Calculated properties

Within rev-vdW-DF2, CHCHO adsorbed on Mo(111) is found to have a d_min(C–Mo), adsorbate C to surface Mo of 2.18 Å, a d_min(O–Mo), adsorbate O to surface Mo of 2.03 Å, an adsorbate C–H bond length of 1.10 Å, a r(C–C) within the adsorbate of 1.40 Å and an adsorbate C–O bond length of 1.30 Å.